At the r²SCAN level, TiO(SO₄) in Pna2₁, #33 shows an enthalpy of formation of -2.22 eV per atom. In experiments on TiO(SO4) (phase not stated), the formation enthalpy is -1637 kJ/mol (298 K). At the r²SCAN level, ordered CaSe₀.₇₅S₀.₂₅ in R3m, #160 shows a high-frequency dielectric constant ε∞ (r2SCAN) of 3.61. At the r²SCAN level, V2Si2O7 in P-1 shows a modulus of rigidity (G) of 79 GPa and a Young's modulus of 207 GPa. At the r²SCAN level, a (0001)-oriented La₂Rh surface in R3̄m, #166 shows a surface energy γ of 0.35 J m-2. According to r²SCAN, beta-MoNi₄ has a net magnetization of 0.00 μ_B/atom. According to r2SCAN+U, Mg₃Ga₂Se₆ in R3, #146 has a D_calc of 3.90 g cm⁻³ and an energy relative to competing phases of 44 meV atom⁻¹. At the r²SCAN level, SrZn2As2 in P-3m1 shows a high-frequency dielectric constant ε∞ (r2SCAN) of 10.77. According to HSE06, BaGeTeO₆ in P312, #149 has a computed direct band gap of 5.25 eV. According to r2SCAN+D4, TiAsTe in Immm, #71 has a bulk modulus B0 of 91 GPa. At the PBE0 level, Na2CaP4O12 in P4/nbm shows a computed direct band gap of 8.28 eV, a D_calc of 2.86 g cm⁻³ and an energy relative to competing phases of 0 meV atom⁻¹. According to r2SCAN+rVV10, Hg₄BeS₅ in I4̄, #82 has a bulk modulus B0 of 68 GPa. According to HSE06, CaCd₂O₃ in Immm, #71 has a computed band gap of 2.11 eV. According to r²SCAN, ordered TiSn₁.₅Si₀.₅ in Pmma, #51 has a net magnetization of 0.00 μ_B/atom. According to r²SCAN, Cu₂GaAlSe₂S₂ in C2, #5 has a high-frequency dielectric constant ε∞ (r2SCAN) of 7.32. At the Boltzmann equation in r2SCAN, with Ti's mass set to 178.5 level, TiSiO₄ in Cmmm, #65 (temperature: 300, mass of: Ti, mass: 178.5) shows an average lattice thermal conductivity at room temperature (BTE, r2SCAN) with the atomic mass of one element changed of 25.00 W m-1 K-1, a largest principal value of the r2SCAN BTE lattice thermal conductivity tensor at room temperature with the mass of one element artificially altered of 34.86 W m-1 K-1, a lowest directional κL at room temperature (r2SCAN, phonon BTE, mass of one element altered) of 19.32 W m-1 K-1, a ratio of κph along the most conductive direction to that along the least conductive at room temperature with one element assigned a different mass (Boltzmann transport, r²SCAN meta-GGA) of 1.80, a direction-averaged κL at room temperature without isotope scattering (r2SCAN phonon BTE, modified atomic mass for one element) of 25.84 W m-1 K-1 and a mean phonon Γ/ω at room temperature (r2SCAN BTE, atomic mass of one species altered) of 1.51 %. At the Boltzmann equation in r2SCAN, with Po's mass set to 127.6 level, SrPo in Fm3̄m, #225 (temperature: 300, mass of: Po, mass: 127.6) shows an average lattice thermal conductivity at room temperature (BTE, r2SCAN) with the atomic mass of one element changed of 8.26 W m-1 K-1, a largest principal value of the r2SCAN BTE lattice thermal conductivity tensor at room temperature with the mass of one element artificially altered of 8.26 W m-1 K-1, a lowest directional κL at room temperature (r2SCAN, phonon BTE, mass of one element altered) of 8.26 W m-1 K-1, a ratio of κph along the most conductive direction to that along the least conductive at room temperature with one element assigned a different mass (Boltzmann transport, r²SCAN meta-GGA) of 1.00, a direction-averaged κL at room temperature without isotope scattering (r2SCAN phonon BTE, modified atomic mass for one element) of 8.28 W m-1 K-1 and a mean phonon Γ/ω at room temperature (r2SCAN BTE, atomic mass of one species altered) of 1.10 %.